DFT results

The reaction O-H* + InCp → O-In* + CpH (first ligand exchange) on hydroxylated α-Al2O3(0001), with 15.3 bridging OH per nm² (1.37 nm² cell) was studied in r2SCAN+rVV10, where its Hirshfeld net atomic charge of the reacting indium in the activated complex equals 0.34 e, its highest occupied level of the slab relative to the vacuum level after the reaction and removal of any gaseous product equals -5.13 eV, its energy of the slab's lowest unoccupied state relative to the vacuum level after reaction and removal of any gas-phase product equals -1.31 eV and its Δμ⊥ per cell after the step vs. the surface before it (positive outward, any gas product removed) equals -0.30 e Å.